formula & space group & case & method & electron effective mass [m_0] \\
\hline
Cu$_{4}$ScInAl$_{2}$S$_{4}$Se$_{4}$ & C2 & -1% equibiaxial strain in (100) & DFT (PBEsol) & 0.16 \\